{"compound": "(110) CoCaNaH₆ surface", "space_group": "F4̄3m, cubic", "system": "9.8 Å film", "method": "HSEsol", "ionization potential [eV]": 6.42}
{"compound": "Al₈IrTiHf", "space_group": "I4/mmm, tetragonal", "method": "LDA", "remark": "doubtful: it includes the strain energy of another functional's geometry", "formation energy per atom [eV/atom]": -0.48}
{"compound": "SnPb₅Te₆", "space_group": "P2/m, monoclinic", "system": "neutral Pb vacancy (site 2 of 3), 24-atom cell, from the pure elements", "method": "r2SCAN-L", "remark": "doubtful: it includes the strain energy of another functional's geometry", "formation energy E_f [eV]": 1.96}
{"compound": "PbSb2O6", "space_group": "P-31m", "method": "MACE-MPA-0 (machine-learned potential)", "formation energy per atom [eV/atom]": -1.61}